Simulation summary

At the r2SCAN+U+rVV10 level, monoclinic NaHgMnCl<sub>5</sub> in #15 shows an energy of formation of -1.3 eV per atom.